DFT results

triclinic La5NiRe3O16 [P-1] by r2SCAN+U -> C45 5.4 GPa, C46 3.5 GPa, C56 3.8 GPa
triclinic BaCu2SnSe3S [P1] by r2SCAN+rVV10 -> effective mass of electrons 0.27 mₑ